Simulation summary

rhombohedral Si₅C₃Ge₂ [R3m], at 2.5 GPa by DFT-PBEsol (remark: doubtful: the k-mesh, or the interpolation on it, may be too coarse) → density of states within about 0.2 eV of the Fermi level 0.205 states/eV per atom
tetragonal Nb₂SnBaO₆ [P4/mmm], on the lattice of PbSnNb2O6 by PW91 → density of states within about 0.2 eV of the Fermi level 0.302 states/eV per atom
monoclinic Al₂Ga₂N₃As [Pm], -1% uniaxial strain along [100] by DFT-PBEsol → density of states within about 0.2 eV of the Fermi level 0.047 states/eV per atom, energy relative to the unstrained cell 0.914 meV/atom, uniaxial stress, positive in tension -2.216 GPa
Ni6BSi2 [P-62m], +1% biaxial strain in the (0001) plane, other dimensions held by DFT-PBEsol → density of states within about 0.2 eV of the Fermi level 0.474 states/eV per atom
Zr5C3Si2 [C2/m], at 3 GPa by optB88-vdW → density of states within about 0.2 eV of the Fermi level 0.286 states/eV per atom
hexagonal WTiGe [P6̄2m], +1% biaxial strain in the (11-20) plane by optB88-vdW → density of states within about 0.2 eV of the Fermi level 0.888 states/eV per atom
monoclinic MoW₆Ta [P2/m], -2% biaxial strain in the (001) plane by PBE+SOC → density of states within about 0.2 eV of the Fermi level 0.417 states/eV per atom
rhombohedral Al₄C₂Ge [R3m], at 8 GPa by DFT (LDA) → density of states within about 0.2 eV of the Fermi level 0.256 states/eV per atom
hexagonal AlInTi₄C₂ [P6̄m2] by DFT-r2SCAN → density of states within about 0.2 eV of the Fermi level 0.306 states/eV per atom
In3AlN2Sb2 [Pmm2], -0.8% uniaxial strain along [010] by PW91 → density of states within about 0.2 eV of the Fermi level 0.354 states/eV per atom
TaGe2 [P6222] by DFT (LDA) → density of states within about 0.2 eV of the Fermi level 0.379 states/eV per atom
PtPdSTe [R3m], on the lattice of PtNiSTe by vdW-DF-cx → density of states within about 0.2 eV of the Fermi level 0.590 states/eV per atom, mean Fermi velocity 5.541 10⁵ m/s
CoVTe4 [Cmmm] by DFT (LDA) → density of states within about 0.2 eV of the Fermi level 0.999 states/eV per atom
hexagonal IrMn₃ [P6₃/mmc] by DFT (LDA) → density of states within about 0.2 eV of the Fermi level 1.060 states/eV per atom
ScB3N4 [Pmm2], on the lattice of AlB3N4 by PBE+D3(BJ) → density of states within about 0.2 eV of the Fermi level 0.230 states/eV per atom
hexagonal Pb₂W [P6₂22], at 1.5 GPa by DFT-PBEsol → density of states within about 0.2 eV of the Fermi level 0.685 states/eV per atom